1. LaLu3IrAu3 in Pm: r2SCAN volume 23.0 Å^3/atom